First-principles data

tetragonal ZnBe2Cu3 (P4/mmm) | DFT-r2SCAN | magnetization M 0.0 μ_B/atom
orthorhombic AlSr3Sb3 (Pnma) | r2SCAN+rVV10 | heat of formation -1.1 eV/atom
tetragonal VNi2NaS4 (P-42m) | DFT-r2SCAN | heat of formation -0.9 eV/atom
orthorhombic CuLi5Se3 (Imm2) | DFT-HSE06 | computed energy gap 3.2 eV
monoclinic FeCrO4H2 (Pm) | r2SCAN+rVV10 | magnetization M 0.2 μ_B/atom
rhombohedral Fe2MnBa3O9 (R3m) | DFT-r2SCAN | heat of formation -2.4 eV/atom
rhombohedral tribarium dinitride (R-3c) | r2SCAN+rVV10 | heat of formation -0.6 eV/atom [expt.: Ba3N2 (phase not stated): formation enthalpy = -376.6 kJ/mol]
rhombohedral molybdenum(III) fluoride (R-3c) | DFT-r2SCAN | largest local moment 1.68 Bohr magnetons | μ_0M_s 0.00 T | energy gain of the FM state over the most stable alternative spin configuration -40.2 meV per magnetic atom [expt.: ordered moment = 3 μB (distorted ReO3 type, for Mo)]